First-principles data

Calculations on AlCuPt(110) surface (space group F4̄3m) (d_slab = 10.2 Å) with vdW-DF-cx (remark: doubtful: it includes the strain energy of another functional's geometry) yield a surface energy of 1.5 J/m2. With GGA-PBEsol, we obtain for CoSc₅(100) surface (space group C2/m) (d_slab = 15.2 Å) a surface energy of 1.2 J/m2.